Simulation summary

When Cl8 Hf1 Zr1 (#3) is calculated with PBE+D3(BJ), the length of lattice vector a is 6.191 Å, the unit-cell parameter b is 7.372 Å, the cell parameter along the c axis is 6.306 Å, the calculated density is 3.370 g/cm³, the average nearest-neighbor distance is 2.388 Å and the lattice parameter β (conventional cell) is 108.7 deg.